Computed values

magnesium cobalt tantalum oxide Mg₂CoTa₂O₈ (space group C2/c); r²SCAN+U (remark: the magnetic order is undecided); net magnetic moment μ: 0.23 μB/atom
RuLa₄Si₅O₁₈ (space group P1); PBE0; net magnetic moment μ: 0.00 μB/atom
In5SnSb3Te (space group P1); r2SCAN; net magnetic moment μ: 0.00 μB/atom
potassium copper zirconium telluride KCuZrTe₃ (space group P2₁/m); r²SCAN+rVV10; net magnetic moment μ: 0.00 μB/atom
Er-Zr-Ir compound ErZr₃Ir₂ (space group Fd3̄m); r2SCAN (remark: 4f moments left out); net magnetic moment μ: 0.00 μB/atom
Ba2SrIr (space group Immm); r²SCAN+rVV10; net magnetic moment μ: 0.00 μB/atom
promethium mercury selenide Pm₄HgSe₃ (space group I4/mmm); r²SCAN+rVV10 (remark: 4f moments left out); net magnetic moment μ: 0.00 μB/atom
hafnium tungstate (space group C2/c); r2SCAN; net magnetic moment μ: 0.00 μB/atom
CdBaOTe (space group P6₃mc); HSE06+D3; net magnetic moment μ: 0.00 μB/atom
K-Au-Tl compound K₃Au₃Tl₂ (space group Cmcm); r2SCAN; net magnetic moment μ: 0.00 μB/atom
Ca₃MgZr₄As₈O₃₂ (space group I4̄2m); B3LYP; net magnetic moment μ: 0.00 μB/atom
Cu₃POSe₃ (space group Cm); r2SCAN; net magnetic moment μ: 0.00 μB/atom
Ba₂GeSi₃O₁₀ (space group P2₁); r²SCAN+rVV10; net magnetic moment μ: 0.00 μB/atom
Sb₃Se₄ (space group R3̄m); r²SCAN+rVV10; net magnetic moment μ: 0.00 μB/atom
forsterite (magnesium orthosilicate) (space group Pnma); r²SCAN0; net magnetic moment μ: 0.00 μB/atom
SrMnGe2O6 (space group C2/c); r²SCAN+U; net magnetic moment μ: 0.00 μB/atom